First-principles data

With r²SCAN+rVV10, we obtain for Wᵢ in ordered GeSe₀.₇₅S₀.₂₅ (space group P1̄, #2) (alloy with ordered site occupancies) a r_min(W–S), charge state q = +4 of 2.40 Å, a r_min(W–S), charge state q = +3 of 2.40 Å, a r_min(W–S), charge state q = +2 of 2.38 Å, a r_min(W–S), charge state q = +1 of 2.41 Å, a r_min(W–Ge), charge state q = -2 of 2.46 Å and a r_min(W–S), charge state q = -3 of 2.37 Å.